{"compound": "K2B2S7", "space_group": "P-1", "method": "BLYP+D3(BJ)", "theoretical largest eigenvalue gap in the neighborhood of the Fermi level [eV]": 2.645, "theoretical energy separation between the highest filled and lowest empty states [eV]": 2.645}
{"compound": "Li2NbO3", "space_group": "C2/m, monoclinic", "system": "vanadium replacing niobium, 1 in 6", "method": "DFT (PBEsol)", "theoretical largest eigenvalue gap in the neighborhood of the Fermi level [eV]": 2.133, "theoretical energy separation between the highest filled and lowest empty states [eV]": 0.080}
{"compound": "LiNbO3-type ZnTiO3", "space_group": "R3c", "measured": "ZnTiO3 (R-3): band gap 3.1 eV", "method": "CAM-B3LYP", "theoretical largest eigenvalue gap in the neighborhood of the Fermi level [eV]": 7.878, "theoretical energy separation between the highest filled and lowest empty states [eV]": 7.878}
{"compound": "In6N5As", "space_group": "Cm, monoclinic", "system": "neutral arsenic-on-nitrogen antisite defect (site 2 of 3), 36-atom cell", "method": "M06-2X", "remark": "doubtful", "theoretical largest eigenvalue gap in the neighborhood of the Fermi level [eV]": 2.111, "theoretical energy separation between the highest filled and lowest empty states [eV]": 2.111}
{"compound": "Ca2VO3", "space_group": "Immm", "method": "r2SCAN+D3(BJ)", "theoretical largest eigenvalue gap in the neighborhood of the Fermi level [eV]": 2.191, "theoretical energy separation between the highest filled and lowest empty states [eV]": 2.191}
{"compound": "ZnSiO3 ilmenite", "system": "nickel replacing zinc, 1 in 8", "method": "hybrid DFT (HSE06)", "theoretical largest eigenvalue gap in the neighborhood of the Fermi level [eV]": 5.715, "theoretical energy separation between the highest filled and lowest empty states [eV]": 5.715, "total magnetization of the cell [Bohr magnetons]": 2, "max. atomic spin moment ms [Bohr magnetons]": 1.733}
{"compound": "CuNb2O6", "space_group": "P-1, triclinic", "measured": "CuNb2O6 (phase not stated): band gap 1.9 eV (powder, p-type, solution combustion synthesis, calcined at 600 C)", "method": "hybrid DFT (HSE06)", "remark": "not the ground state", "theoretical largest eigenvalue gap in the neighborhood of the Fermi level [eV]": 3.400, "theoretical energy separation between the highest filled and lowest empty states [eV]": 3.400, "max. atomic spin moment ms [Bohr magnetons]": 0.774}
{"compound": "Cs2NbOCl5", "space_group": "I4mm, tetragonal", "method": "DD-r2SCANH", "theoretical largest eigenvalue gap in the neighborhood of the Fermi level [eV]": 5.280, "theoretical energy separation between the highest filled and lowest empty states [eV]": 5.280}
{"compound": "Na6OTe2", "space_group": "P-3m1", "method": "AM05", "theoretical largest eigenvalue gap in the neighborhood of the Fermi level [eV]": 1.431, "theoretical energy separation between the highest filled and lowest empty states [eV]": 1.431}
{"compound": "HgGeF6", "space_group": "R-3, rhombohedral", "method": "ωB97X", "theoretical largest eigenvalue gap in the neighborhood of the Fermi level [eV]": 10.08, "theoretical energy separation between the highest filled and lowest empty states [eV]": 10.08}
{"compound": "Ca4O3F2", "space_group": "C2/m, monoclinic", "system": "sulfur replacing oxygen (6-fold site), 1 in 9", "method": "DD-r2SCANH", "theoretical largest eigenvalue gap in the neighborhood of the Fermi level [eV]": 6.577, "theoretical energy separation between the highest filled and lowest empty states [eV]": 6.577}
{"compound": "Ra2MgF6", "space_group": "I4/mmm, tetragonal", "method": "DFT (r2SCAN)", "theoretical largest eigenvalue gap in the neighborhood of the Fermi level [eV]": 7.373, "theoretical energy separation between the highest filled and lowest empty states [eV]": 7.373}
{"compound": "HfSn3O8", "space_group": "P2, monoclinic", "system": "neutral interstitial copper atom, 24-atom cell", "method": "r2SCAN+D3(BJ)", "theoretical largest eigenvalue gap in the neighborhood of the Fermi level [eV]": 0.827, "theoretical energy separation between the highest filled and lowest empty states [eV]": 0.000}
{"compound": "In8P4As3Sb", "space_group": "Cm, monoclinic", "system": "cadmium replacing indium (site 7 of 8), 1 in 16", "method": "hybrid DFT (HSE06)", "theoretical largest eigenvalue gap in the neighborhood of the Fermi level [eV]": 0.260, "theoretical energy separation between the highest filled and lowest empty states [eV]": 0.000}
{"compound": "Mg3Ga2Si3N8", "space_group": "P-4, tetragonal", "system": "neutral gallium vacancy (site 1 of 2), 32-atom cell", "method": "B3PW91", "theoretical largest eigenvalue gap in the neighborhood of the Fermi level [eV]": 1.538, "theoretical energy separation between the highest filled and lowest empty states [eV]": 1.034, "total magnetization of the cell [Bohr magnetons]": 3, "max. atomic spin moment ms [Bohr magnetons]": 0.473}
{"compound": "Hg3Zn5SSe7", "space_group": "Pm, monoclinic", "system": "indium replacing mercury (next to 4 Se), 1 in 6", "method": "hybrid DFT (HSE06)", "theoretical largest eigenvalue gap in the neighborhood of the Fermi level [eV]": 1.169, "theoretical energy separation between the highest filled and lowest empty states [eV]": 0.000}